Calculated properties

Pd6Au5Ge in Immm, (121) surface by r2SCAN meta-GGA → γ_surf 1.36 J m-2
FeCo4Ni7(100) in P-1 by r2SCAN meta-GGA → γ_surf 2.23 J m-2
TiVN(110) in P4/nmm by r2SCAN meta-GGA → γ_surf 2.24 J m-2
KPt2S3(0001) in R-3m by r2SCAN meta-GGA → γ_surf 0.18 J m-2
tetragonal sodium tetrathiophosphate(101) in P-42_1c by r2SCAN+rVV10 → γ_surf 0.39 J m-2
Sc4SbS3(10-13) in P6_3/mmc by r2SCAN meta-GGA → γ_surf 0.93 J m-2
Sc4IrAl3(011) in Pmmm by r2SCAN meta-GGA → γ_surf 1.62 J m-2
Er3Fe2Si3(041) in Cmcm by r2SCAN meta-GGA → γ_surf 1.41 J m-2
Tl3PmS3(100) in P2_1/m by r2SCAN+rVV10 → γ_surf 0.22 J m-2
Lu3AlO6(12-32) in R-3 by r2SCAN meta-GGA → γ_surf 1.63 J m-2
SrGaAsO(10-10) in P6_3mc by r2SCAN meta-GGA → γ_surf 0.66 J m-2
HfVMo(121) in Imma by r2SCAN meta-GGA → γ_surf 2.58 J m-2
AgCd2AlSe4 in I-42m, (110) surface by r2SCAN meta-GGA → γ_surf 0.40 J m-2
BaVO3(210) in Pm-3m by r2SCAN meta-GGA (remark: perhaps lowered by a distortion) → γ_surf 0.73 J m-2
CaLa2Se4(100) in I-42d by r2SCAN meta-GGA → γ_surf 0.60 J m-2
tetrachlorodiphosphine(120) in P-1 by r2SCAN+rVV10 (remark: perhaps lowered by a distortion) → γ_surf 0.11 J m-2
CsAsCl4 in Pbcm, (302) surface by r2SCAN meta-GGA → γ_surf 0.08 J m-2
La2InGe2(301) in P4/mbm by r2SCAN meta-GGA → γ_surf 0.89 J m-2
chalcopyrite MgSnAs2(001) by r2SCAN meta-GGA → γ_surf 0.75 J m-2
SrLa2Te4(211) in I-42d by r2SCAN meta-GGA → γ_surf 0.51 J m-2
gallium monophosphide(331) by r2SCAN meta-GGA (remark: may be polar) → γ_surf 1.23 J m-2 [expt.: GaP (zinc-blende, F-43m): surface energy 1.9 J/m² ((110) face)]
NiGeO2(100) in P2_1 by r2SCAN+U → γ_surf 0.78 J m-2
WRu7 in P-6m2, (10-12) surface by r2SCAN meta-GGA → γ_surf 3.22 J m-2
double perovskite Ba2ScSbO6(100) by r2SCAN meta-GGA → γ_surf 1.23 J m-2
CaW3O9(130) in Cmcm by r2SCAN meta-GGA → γ_surf 0.58 J m-2
CaSO4·2H2O in C2/c, (041) surface by r2SCAN+rVV10 → γ_surf 0.41 J m-2 [expt.: CaSO4(H2O)2 (gypsum, C2/c): mean surface energy 0.04 J/m² (powder)]
TbPt3Zn2(10-12) in P6_3/mmc by r2SCAN meta-GGA → γ_surf 1.46 J m-2
Sr2P4O12·6H2O in P-1, (001) surface by r2SCAN+rVV10 → γ_surf 0.41 J m-2
Sr3In2O5F2(101) in I4/mmm by r2SCAN meta-GGA (remark: perhaps lowered by a distortion) → γ_surf 0.80 J m-2
La2NiGa(10-2) in P2_1/m, non-spin-polarized by r2SCAN+rVV10 → γ_surf 1.08 J m-2
LaPS(001) in Pnma by r2SCAN meta-GGA → γ_surf 0.52 J m-2
caesium tellurate(010) in Pnma by r2SCAN meta-GGA → γ_surf 0.22 J m-2